DFT results

- intermetallic La$_7$PdPt$_4$ (#8): r2SCAN (remark: metallic, and in good metals electrons carry most of the heat) K/μ 4.00, compressional wave velocity 2.95 km/s, transverse speed of sound 1.28 km/s, average acoustic velocity 1.44 km/s, Debye temperature 139 K, minimal lattice thermal conductivity (k$_{min}$) 0.32 W/mK
- intermetallic ZrNiPdZn (#216): r2SCAN (remark: metallic, and in good metals electrons carry most of the heat) K/μ 5.38, compressional wave velocity 4.71 km/s, transverse speed of sound 1.82 km/s, average acoustic velocity 2.06 km/s, Debye temperature 248 K, minimal lattice thermal conductivity (k$_{min}$) 0.76 W/mK
- Ca3PdIn3Ge2 (P-62m): r2SCAN (remark: metallic, and in good metals electrons carry most of the heat) K/μ 1.47, compressional wave velocity 4.53 km/s, transverse speed of sound 2.70 km/s, average acoustic velocity 2.99 km/s, Debye temperature 313 K, minimal lattice thermal conductivity (k$_{min}$) 0.68 W/mK
- Cr1 O6 P2 (#15): r²SCAN+U K/μ 1.82, compressional wave velocity 5.25 km/s, transverse speed of sound 2.96 km/s, average acoustic velocity 3.29 km/s, Debye temperature 419 K, minimal lattice thermal conductivity (k$_{min}$) 1.1 W/mK
- cubic potassium hexabromotellurate(IV): r²SCAN+rVV10 K/μ 2.08, compressional wave velocity 2.74 km/s, transverse speed of sound 1.48 km/s, average acoustic velocity 1.65 km/s, Debye temperature 153 K, minimal lattice thermal conductivity (k$_{min}$) 0.31 W/mK
- Bi1 Mn1 O6 Sb1 Sr1 (#7): r²SCAN+U K/μ 2.09, compressional wave velocity 5.14 km/s, transverse speed of sound 2.78 km/s, average acoustic velocity 3.10 km/s, Debye temperature 389 K, minimal lattice thermal conductivity (k$_{min}$) 1.1 W/mK
- K3MnO3 (P21/c): r²SCAN+U K/μ 2.24, compressional wave velocity 4.83 km/s, transverse speed of sound 2.56 km/s, average acoustic velocity 2.86 km/s, Debye temperature 324 K, minimal lattice thermal conductivity (k$_{min}$) 0.80 W/mK
- Y$_2$MgNi$_3$Ge$_4$ (yttrium magnesium nickel germanide) (#115): r2SCAN (remark: metallic, and in good metals electrons carry most of the heat) K/μ 1.99, compressional wave velocity 5.31 km/s, transverse speed of sound 2.91 km/s, average acoustic velocity 3.25 km/s, Debye temperature 377 K, minimal lattice thermal conductivity (k$_{min}$) 0.94 W/mK